We ran DFT-r2SCAN on Sr3Nb2As4 (P-4m2) and found that its formation energy is -0.88 eV per atom. We ran DFT-HSE06 on Cs4MnFe3O8 (P21212) and found that its formation energy is -1.71 eV per atom. When Ti5Mn4Al (P4/m) is calculated with DFT-r2SCAN, the formation energy is -0.18 eV per atom. We ran r2SCAN+rVV10 on YCu5S4 (C2/m) and found that its formation energy is -0.75 eV per atom. We ran r2SCAN+rVV10 on Co2Au2Se5 (C2/m) and found that its formation energy is -0.15 eV per atom. When NbMo3N4 (P63mc) is calculated with DFT-r2SCAN, the formation energy is -0.67 eV per atom. We ran DFT-r2SCAN on GaTiN (P3m1) and found that its formation energy is -1.10 eV per atom. When FeGa3O6 (P-6m2) is calculated with r2SCAN+rVV10, the formation energy is -1.94 eV per atom. When Nb2N3 (P-4m2) is calculated with r2SCAN+rVV10, the formation energy is -1.20 eV per atom. When Zr2O (Amm2) (no spin) is calculated with DFT-r2SCAN, the formation energy is -1.96 eV per atom. We ran DFT-r2SCAN on KNaTiF6 (Pnma) and found that its formation energy is -3.48 eV per atom. We ran DFT-r2SCAN on ScRuMoO6 (Pmmn) and found that its formation energy is -2.28 eV per atom.